DFT results

InAlBi2 [I-42d], (211) surface by r2SCAN+rVV10 => surface formation energy 0.6 J/m2
Rb5Ce2GdS8 [C2/m], (010) surface by r2SCAN+rVV10 (remark: may be polar) => surface formation energy 0.5 J/m2
Nb3S4 [Pnnm], (411) surface by r2SCAN+rVV10 => surface formation energy 1.5 J/m2
LiSr15(O2)16 [P1], (001) surface by DFT-r2SCAN (remark: may be polar) => surface formation energy 0.4 J/m2